[r²SCAN+rVV10] LiCdZn7GaSe8S2 in #10: G = 21 GPa, modulus of elasticity in tension = 55 GPa
[r2SCAN] RbAgZrTe2S in #11: net magnetic moment μ = 0.00 Bohr magnetons per atom
[r2SCAN] Na2Li9MgGeV11O36 in P1: net magnetic moment μ = 0.00 Bohr magnetons per atom
[r2SCAN] WFeGe (tungsten iron germanide) in #216: volume = 14.6 Å3/atom